DFT results

1. W$_{5}$Mo$_{3}$ (Pmm2), neutral W-on-Mo antisite (next to 4 Mo and 4 W), 32-atom supercell: r²SCAN electronic density of states near the Fermi level (within about 0.4 eV) 0.476 states/eV per atom